Computed values

crystal  space group  system  method  remark  result
ReTl2Br6  C2/m, #12  2D slab, 1L  SCAN  not the ground state  electron affinity 4.63 eV
ε-Co3N  -  As on the N site, substituted fraction x = 1/6  HSEsol  -  net spin moment of the cell 35.99 μB; largest spin moment on one atom 2.153 μB
Al3LaSi  I4mm, #107  Ga on the Al site (5-fold site), substituted fraction x = 1/15  vdW-DF3-opt2  doubtful: it includes the strain energy of another functional's geometry  substitution energy -0.33 eV
CuNiLaSi2  -  slab cut parallel to the (100) plane, around 8 Å in thickness, indices relative to the ordered structure's axes, outermost Cu exchanged for Zn  HISS+SOC  -  density of states within about 0.2 eV of the Fermi level 0.353 states/eV per atom
(0 1 0) AlCoMnB2 surface  Amm2, #38  film thickness 8.7 Å  SevenNet-l3i5 (machine-learned potential)  -  surface energy 2.64 J/m²
Ti5Ge3N  P63/mcm, #193  neutral Ti vacancy (8-fold site), 36-atom supercell, referenced to the pure elements  HSE06  doubtful: it includes the strain energy of another functional's geometry  formation energy 2.51 eV
MnSrTeO6  P312, #149  neutral interstitial Sr, calculated in a cell of 27 atoms  PBEsol  -  net spin moment of the cell 10.93 μB; largest spin moment on one atom 3.216 μB
Pt3Rh2La  Cmmm, #65  -  PBEsol  -  bulk modulus 201 GPa
(0 1 0) ordered Hg0.5Zn0.5S surface  Cm, #8  film thickness 7.9 Å  PBEsol  -  ionization potential 5.82 eV
Na4Ta3NbSe6Te2  Cm  -  SevenNet-l3i5 (machine-learned potential)  -  volume 22.1 Å³ per atom
NbCo  Pnma  (001) surface, 7.5 Å film  r2SCAN  -  density of states within about 0.2 eV of the Fermi level 0.892 states/eV per atom
AuV4C2S  P-6m2, #187  -  PBEsol+DMFT  -  calculated band gap 0.00 eV
AlPd3  I4/mcm, #140  -  r2SCAN  -  lattice constant a 5.370 Å; lattice constant c 8.072 Å
AlScLu2O6  C2/m, #12  neutral Lu-on-Al antisite, calculated in a cell of 40 atoms  r2SCAN+D3(BJ)-ATM  -  calculated widest gap near the Fermi level 4.058 eV; calculated gap between filled and empty levels 4.058 eV
EuHfS3  Pnma  (100) surface, 14.1 Å film  PBEsol  -  density of states within about 0.2 eV of the Fermi level 1.231 states/eV per atom; spin polarisation near the Fermi level 90.50 %; largest spin moment on one atom 6.751 μB
Sn2Pb2SeTe3  R-3m, #166  neutral Se vacancy, 32-atom supercell, referenced to the pure elements  r2SCAN+rVV10  -  formation energy 2.51 eV
(0 0 1) Y6Mg2C surface  C2/m, #12  film thickness 5.7 Å  r2SCAN  -  density of states within about 0.2 eV of the Fermi level 1.659 states/eV per atom
ScCuIn  P-62m  (10-10) surface, 12.7 Å film  LDA  doubtful: it includes the strain energy of another functional's geometry  surface energy 1.86 J/m²
fluorite-type CoSi2  -  Re on the Si site, substituted fraction x = 1/16  rev-vdW-DF2  -  density of states within about 0.4 eV of the Fermi level 0.318 states/eV per atom
Y2CsBr7  Cmmm, #65  -  DD-r2SCANH  -  calculated band gap 5.26 eV
NbMo2VS8  Cm, #8  neutral Mo vacancy (site 2 of 2), 24-atom supercell, referenced to the pure elements  PET-OMat-S (machine-learned potential)  doubtful: it includes the strain energy of another functional's geometry  formation energy 5.13 eV
(3 1 1) beta1-Ni3Si surface  -  film thickness 7.3 Å  HSE06  -  density of states within about 0.2 eV of the Fermi level 0.479 states/eV per atom
Cu2Pt9Ta  P4/mmm, #123  -  r2SCAN  -  lattice constant a 3.914 Å; lattice constant c 11.62 Å
Mg3Ir2Ag  -  (110) film, about 11 Å thick (on the ordered crystal's own axes), with Cu for the outermost Ag  HSE06  -  work function 4.27 eV